First-principles data

crystal & space group & functional & remark & heat of formation [eV/atom] \\
\hline
RuPd intermetallic & P4/mmm & DFT-LDA & doubtful: it includes the strain energy of another functional's geometry & 0.28 \\